Calculated properties

DFT-LDA gives the (010) surface of GaAl3As3Sb [Cm] (8.1 Å film) an E_surf of 0.79 J/m^2. DFT (PBE) predicts that the (100) surface plane of ZnAgZrC2 [I-4m2] (4.1 Å film) has an E_surf of 0.86 J/m^2. DFT (PBE) gives the (11-20) surface of In3Al2P5 [R3m] (6.1 Å film) an E_surf of 0.69 J/m^2. PW91 gives the (0001) surface plane of beta-MoSi2 [P6222] (13.1 Å film) (remark: doubtful: it includes the strain energy of another functional's geometry) an E_surf of 1.96 J/m^2. PBEsol+D3(BJ) gives the (11-20) surface plane of BiNaF4 [R-3m] (6.2 Å film) an E_surf of 0.65 J/m^2. PET-MAD-S 1.6 (machine-learned potential) gives the (110) surface plane of AlInCu [Fmmm] (6.6 Å film) an E_surf of 0.87 J/m^2. DFT (PBEsol) gives the (100) surface plane of Bi2Ca4O [I4/mmm] (4.7 Å film) an E_surf of 0.73 J/m^2. DFT (PBEsol) predicts that the (110) surface of cubic BAs [F-43m] (8.4 Å film) has an E_surf of 1.71 J/m^2. DFT (PBE) predicts that the (111) surface plane of antifluorite SnMg2 [Fm-3m] (11.8 Å film) has an E_surf of 0.44 J/m^2. DFT (PBEsol) predicts that the (0001) surface of ilmenite NiTiO3 [R-3] (9.0 Å film) (remark: not the ground state) has an E_surf of 1.32 J/m^2. optB86b-vdW gives the (001) surface plane of B20 CoGe (7.0 Å film) (remark: doubtful: it includes the strain energy of another functional's geometry) an E_surf of 1.62 J/m^2. WC predicts that the (111) surface of Cu3Ni [Pm-3m] (8.2 Å film) (remark: doubtful: it includes the strain energy of another functional's geometry) has an E_surf of 1.81 J/m^2.